First-principles data

An oxygen divacancy (V_O–V_O) in monoclinic HfO2 (P21/c) (net charge +1, electron spin 1/2, host O sites with 4 bonds to Hf averaging 2.20 Å and 3 averaging 2.08 Å, symmetry close to C1) was studied in PBEsol on HSE06 geometries, where its net spin on all the Hf atoms equals 0.71 electrons and its net spin on all the O atoms equals 0.29 electrons.